Simulation summary

| crystal | space group | theory | result |
|---|---|---|---|
| La-Cu-Ga compound LaCuGa₃ | I4̄m2 | r²SCAN | interband ε2 (0.5 eV) 18; interband ε2 (0.75 eV) 29; interband ε2 (1 eV) 31; interband ε2 (1.25 eV) 29; interband ε2 (1.5 eV) 24; interband ε2 (2 eV) 22 |
| Sc₂PdSi₃ (scandium palladium silicide) | Cm | r²SCAN | nearest neighbours (Pd–Si) 2.40 Å; nearest neighbours (Si–Si) 2.46 Å; nearest neighbours (Sc–Si) 2.81 Å |
| Sc-Ni-Rh compound ScNi₄Rh | F4̄3m | r²SCAN | log moment slope with log volume 1.47; hydrostatic bulk modulus 187 GPa |
| AsSYZn | R3̄m | r²SCAN | mean electron effective mass 0.16 electron masses |